DFT results

| Formula | Space group | Case | Theory | Remark | Result |
|---|---|---|---|---|---|
| Nb | Im-3m, cubic | nitrogen atoms inserted at random interstitial positions, defect-to-lattice-site ratio 6.0:100 | PBEsol | - | RMS atomic displacement from lattice sites 0.17 Å; max. principal strain vs. ideal crystal of equal volume, any cell, ±2 % points 1.9 %; average number of Nb neighbors per interstitial atom 6 |
| SiO2 (amorphous, Si:OH = 6:1, model formula Si36O75H6) | - | reaction Si-O + H2S → Si-SH + H-O of one molecule with one Si-O bond, site selected for a low-lying product state, Si–O distance 1.61 Å, first shell of 4 O for the attacked Si and 2 Si for the leaving O, Si–O–Si = 141° | transition-state theory on r²SCAN+rVV10 | not checked against measurements; the glass is a bond-switching model; no tunnelling or back reaction | log10 of the pre-exponential factor in s⁻¹ at 25 °C, including the zero-point contribution 13.7; log10(k/s⁻¹) at 400 °C, with the molecule already next to the bond -1.2; log₁₀ of the pseudo-first-order rate constant per bond in s⁻¹, in equilibrium with gas at 1 bar and 400 °C -6.8; log10 of the pre-exponential factor in s⁻¹ at 400 °C, including the zero-point contribution 12.9; log10(k/s⁻¹) at 900 °C, with the molecule already next to the bond 4.6; log₁₀ of the pseudo-first-order rate constant per bond in s⁻¹, in equilibrium with gas at 1 bar and 900 °C -1.6 |